DFT results

formula, symmetry, theory, remark, result
BaCaGeS₄, "P2₁/m, No. 11", r²SCAN+rVV10, -, electron DOS mass mde 0.98 m0; Nc at 300 K 2.4e+19 cm⁻³; energy of the next conduction band above the lowest one 0.07 eV; effective mass (holes) 0.94 m0; hole DOS effective mass 1.6 m0; Nv at 300 K 5.3e+19 cm⁻³
HfCoNiPt intermetallic, "Pmmm, No. 47", DFT-r2SCAN, -, local magnetic moment on Hf -0.15 Bohr magnetons; local magnetic moment on Co 1.07 Bohr magnetons; local magnetic moment on Ni 0.22 Bohr magnetons; local magnetic moment on Pt 0.05 Bohr magnetons
skutterudite P₁₂Ru₄Y, -, DFT-r2SCAN, -, principal component of the electric field gradient at the yttrium site 0.00 ×10²¹ V/m²; principal component of the electric field gradient at the ruthenium site 8.81 ×10²¹ V/m²; ηQ(Ru) 0.00; absolute value of the nuclear quadrupole coupling constant of ruthenium 98.0 MHz; highest-frequency Ru NQR line 29.4 MHz; principal component of the electric field gradient at the phosphorus site -5.68 ×10²¹ V/m²
AgBi2Se3Cl, P21/m, r²SCAN+rVV10, -, dE_g/dP -21.9 meV/GPa; theoretical volume deformation potential of the band gap aV 1.09 eV; theoretical aV (lowest direct gap) -0.37 eV; bulk modulus −V(∂P/∂V) 49.5 GPa
Hg₂Co₂O₂(SO₄)₂·H₂O, "Pbcm, No. 57", DFT-HSE06, -, theoretical direct band gap 3.34 eV; theoretical energy gap including spin-orbit interaction 3.34 eV
Sr₂Pd₃AgGa₄ intermetallic, "P-4m2, No. 115", DFT-r2SCAN, -, ωp 4.96 eV; rms Fermi velocity ⟨v_F²⟩^(1/2) 6.26 ×10⁵ m/s; ρ0 × λ 13.2 ×10⁻¹⁶ Ω m²; lowest Drude plasma frequency 3.98 eV; ħω_p (max) 5.38 eV; ρ0λ along the best axis 10.9 ×10⁻¹⁶ Ω m²
PSSc, "Pnma, No. 62", DFT-r2SCAN, -, cell volume per atom 17.0 A^3/atom
Pt₆SnTe₂ (platinum tin telluride), "I4mm, No. 107", DFT-r2SCAN, -, mean Bader atomic volume of platinum 18.5 Å3; mean Bader atomic volume of tin 13.7 Å3; mean Bader atomic volume of tellurium 23.6 Å3
La8P3OSe4, R-3m, r²SCAN+rVV10, -, ΔHf -2.20 eV/atom
N₂S₃Sm₄, "C2/m, No. 12", DFT-HSE06, 4f levels left out, theoretical band gap 2.12 eV
Pt2AgAu4, P1, DFT-r2SCAN, -, cell volume per atom 16.7 A^3/atom
BrCsI₂, "Pnma, No. 62", r²SCAN+rVV10, -, rigidity modulus 6.1 GPa; modulus of elasticity 15.5 GPa; Poisson ratio 0.28; ρ 4.55 g cm⁻³; bulk modulus −V(∂P/∂V) 11.9 GPa; elastic anisotropy index Aᵁ 0.80